Simulation summary

Al(CH3)BrCl adsorbate on γ-phase TiAl(110) with Al termination
functional: rev-vdW-DF2
C-H bond length within the adsorbate: 1.10 Å
Al-Cl bond length within the adsorbate: 2.41 Å

CH4 surface species on an Al3Ti(110) slab with aluminum termination
functional: rev-vdW-DF2
C-H bond length within the adsorbate: 1.10 Å

Co(CH3CH(CH2)CH3)Cl adsorbed on Al/Co-terminated CoAl(110)
functional: rev-vdW-DF2
remark: the program warned about an electronic state
C-H bond length within the adsorbate: 1.20 Å
longest C-C bond length within the adsorbate: 1.54 Å
Co-Cl bond length within the adsorbate: 2.16 Å

SiH2OC(CH3)(CHC(CH3)(O))(ads) on Mo(321)
functional: rev-vdW-DF2
C-H bond length within the adsorbate: 1.14 Å
O-Si bond length within the adsorbate: 1.70 Å
longest Si-H bond length within the adsorbate: 1.69 Å

CH4 adsorbed on the Ir(111) surface precovered with 5.8 × 10^14 CH3C/cm², in-plane cell area 1.03 nm²
functional: rev-vdW-DF2
C-H bond length within the adsorbate: 1.10 Å

CH4 surface species on a NiSi2(111) slab with silicon termination
functional: rev-vdW-DF2
C-H bond length within the adsorbate: 1.10 Å

Co(CH3N(CH3)CH2CHN(CH3)CH3)Cl adsorbed on Co(0001)
functional: rev-vdW-DF2
C-H bond length within the adsorbate: 1.15 Å
C-C bond length within the adsorbate: 1.54 Å
Co-N bond length within the adsorbate: 2.07 Å
Co-Cl bond length within the adsorbate: 2.27 Å

CH4 surface species on a CoSi2(111) slab with silicon termination
functional: rev-vdW-DF2
C-H bond length within the adsorbate: 1.10 Å

C2H6(ads) on TiSi2(021) (C49 structure, Si termination, a < c < b)
functional: rev-vdW-DF2
C-H bond length within the adsorbate: 1.10 Å
C-C bond length within the adsorbate: 1.53 Å

CH3F adsorbed on Co/Si-terminated CoSi(100)
functional: rev-vdW-DF2
C-H bond length within the adsorbate: 1.10 Å
C-F bond length within the adsorbate: 1.42 Å